DFT results

r²SCAN+U run on Mg3Fe8Cr(SO4)8F8 (P-1) finished: density = 3.37 g/cm³
r²SCAN run on Lu3Bi13O24 (R3) finished: density = 8.81 g/cm³, energy above competing phases = 18 meV/atom, cohesive energy = 4.52 eV/atom
r²SCAN run on CsPd3 (R-3) finished: density = 6.67 g/cm³, energy above competing phases = 275 meV/atom, cohesive energy = 3.01 eV/atom, states at Fermi level = 0.52 per eV per atom
r²SCAN run on Zr12Sn2TaMoO32 (Fmm2) finished: density = 6.39 g/cm³, energy above competing phases = 72 meV/atom, cohesive energy = 7.03 eV/atom
r²SCAN run on InTa2S4 (Pmm2) finished: density = 6.47 g/cm³, cohesive energy = 5.41 eV/atom, states at Fermi level = 0.305 per eV per atom
r²SCAN run on Ti9N11 (P4/mmm) finished: density = 4.91 g/cm³, energy above competing phases = 81 meV/atom, cohesive energy = 6.45 eV/atom, states at Fermi level = 0.44 per eV per atom
r²SCAN+U run on Li15CuNi4(PO4)8 (P1) finished: density = 3.01 g/cm³, energy above competing phases = 46 meV/atom
r²SCAN+rVV10 run on W10Sb3Se17 (Pm) finished: density = 9.26 g/cm³, energy above competing phases = 116 meV/atom, cohesive energy = 5.02 eV/atom, states at Fermi level = 0.10 per eV per atom
r²SCAN run on HfTa2N3 (P3112) finished: density = 14.71 g/cm³, energy above competing phases = 261 meV/atom, cohesive energy = 7.39 eV/atom, states at Fermi level = 0.33 per eV per atom
r²SCAN run on MgHfZr2N4 (I4/mmm) finished: density = 7.93 g/cm³, energy above competing phases = 15 meV/atom, cohesive energy = 6.63 eV/atom, states at Fermi level = 0.21 per eV per atom
r²SCAN+rVV10 run on HfGeTe4 (Cmc21) finished: density = 7.11 g/cm³, energy above competing phases = -14 meV/atom, cohesive energy = 3.99 eV/atom [lab value: density 7.35 g/cm³ (orthorhombic, 113 K, X-ray density)]
r²SCAN run on TlCu4Mg7Al4Se16 (P2) finished: density = 4.25 g/cm³, energy above competing phases = 53 meV/atom, cohesive energy = 3.64 eV/atom
r²SCAN run on Li3LaGdNb19O32 (P1) finished: density = 5.75 g/cm³, energy above competing phases = 150 meV/atom, cohesive energy = 6.58 eV/atom
r²SCAN run on TlV8Se14S2 (P2/m) finished: density = 4.63 g/cm³, energy above competing phases = 28 meV/atom, cohesive energy = 4.09 eV/atom, states at Fermi level = 0.16 per eV per atom
r²SCAN run on Ir5Sn4Po2 (P-3m1) finished: density = 12.85 g/cm³, energy above competing phases = 45 meV/atom, cohesive energy = 4.97 eV/atom, states at Fermi level = 0.46 per eV per atom
r²SCAN+rVV10 run on ordered MgSnAs1.5P0.5 (C2) finished: density = 4.21 g/cm³, energy above competing phases = 2 meV/atom, cohesive energy = 3.31 eV/atom
r²SCAN run on Zr3SiB4 (P-6m2) finished: density = 5.77 g/cm³, energy above competing phases = 120 meV/atom, cohesive energy = 6.74 eV/atom, states at Fermi level = 0.19 per eV per atom
r²SCAN run on B11C12N9 (Fmm2) finished: density = 2.13 g/cm³, energy above competing phases = 50 meV/atom, cohesive energy = 7.07 eV/atom
r²SCAN run on ThMg27B56 (P6/m) finished: density = 3.03 g/cm³, cohesive energy = 4.92 eV/atom, states at Fermi level = 0.225 per eV per atom
HSE06+D3 run on AgRe8Te8Se8Cl31 (P1) finished: density = 4.90 g/cm³
r²SCAN run on MgTi5O10 (P21/m) finished: density = 3.83 g/cm³, energy above competing phases = -1 meV/atom, cohesive energy = 6.61 eV/atom, states at Fermi level = 0.16 per eV per atom
r²SCAN run on CsScTe2 (I-42d) finished: density = 3.91 g/cm³, cohesive energy = 3.66 eV/atom
r²SCAN run on BaPtSe3 (Pnma) finished: density = 7.38 g/cm³, energy above competing phases = 68 meV/atom, cohesive energy = 4.22 eV/atom
r²SCAN run on Ti2Ru3O10 (Cmmm) finished: density = 5.90 g/cm³, energy above competing phases = 24 meV/atom, cohesive energy = 5.80 eV/atom, states at Fermi level = 0.24 per eV per atom
r²SCAN run on Na8GdGa5Ge6O24(BH4)2 (P-4) finished: density = 3.31 g/cm³, energy above competing phases = 107 meV/atom, cohesive energy = 4.47 eV/atom
r²SCAN run on Ta48ReSi15 (P1) finished: density = 14.29 g/cm³, energy above competing phases = 33 meV/atom, cohesive energy = 7.62 eV/atom, states at Fermi level = 0.57 per eV per atom
r²SCAN run on Ti6ON2 (P-31m) finished: density = 4.99 g/cm³, energy above competing phases = 15 meV/atom, cohesive energy = 6.12 eV/atom, states at Fermi level = 0.67 per eV per atom
r²SCAN run on SmRuGe (Pnma) finished: density = 9.31 g/cm³, energy above competing phases = 58 meV/atom, states at Fermi level = 0.66 per eV per atom
r²SCAN run on MoNiP6 (C2/m) finished: density = 4.27 g/cm³, energy above competing phases = 207 meV/atom, cohesive energy = 4.03 eV/atom, states at Fermi level = 0.28 per eV per atom
r²SCAN run on LiNi16Si24Te8 (R-3m) finished: density = 5.54 g/cm³, energy above competing phases = 74 meV/atom, cohesive energy = 4.52 eV/atom, states at Fermi level = 0.42 per eV per atom
r²SCAN run on Zr4Tl4C3 (R-3m) finished: density = 9.40 g/cm³, cohesive energy = 5.52 eV/atom, states at Fermi level = 0.24 per eV per atom
r²SCAN run on BaAl2ZrO6 (P-1) finished: density = 4.45 g/cm³, energy above competing phases = 31 meV/atom, cohesive energy = 6.61 eV/atom